DFT results

| Compound | Space group | Method | Calculated VBM–CBM gap [eV] |
|---|---|---|---|
| Hf7SiO16 | P-1 | DFT-HSE06 | 6.1 |
| Ag2MgInF7 | Imma | DFT-HSE06 | 3.4 |
| RhCu14Zn | Amm2 | DFT-r2SCAN | 0.0 |
| MgZnSi2O6 | Pbca | DFT-HSE06 | 5.9 |
| TaNi15Zn4 | P4/mmm | DFT-r2SCAN | 0.0 |
| MgPd8Zn2 | C2/m | DFT-r2SCAN | 0.0 |
| CoZnSn | P2_1/m | DFT-r2SCAN | 0.0 |
| NaPbVO4 | P2_1/m | DFT-HSE06 | 4.5 |